DFT results

* hydroxyl-covered monoclinic HfO₂(1̄11) with OH densities of 2.3 nm⁻² (terminal) and 2.3 nm⁻² (bridging), surface Hf atom (bonded to 6 O, and to O of the adsorbate; 1.6 Å below the adsorbate-free surface's top heavy atom; one of 2 alike) beside intact adsorbed Si(OEt)4, areal coverage of 0.76 per square nanometer: PBEsol ΔSCF on r2SCAN+rVV10 geometries (remark: its lab check passed, but had no case like this; its calibration, in a metal, may not carry over; less sure for a transition metal in a compound) Hf 4f7/2 binding energy (referenced to the vacuum level of the adsorbate-free surface, calibrated to one measured line) 20.95 eV
* α-cristobalite SiO₂(101) slab with single (Q3) silanols at a coverage of 4.9 nm⁻², Hf atom (in C6H15HfO3; bonded to 3 O, and to 2 O of the surface) of the adsorbed product of the step O-H* + Hf(OEt)4 → O-Hf(OEt)3* + EtOH, areal coverage of 0.61 per square nanometer: r2SCAN ΔSCF on r2SCAN+rVV10 geometries (remark: its lab check passed, but had no case like this; its calibration, in a metal, may not carry over; the product may have lower forms; less sure for a transition metal in a compound) Hf 4f7/2 binding energy (referenced to the vacuum level of the adsorbate-free surface, calibrated to one measured line) 21.72 eV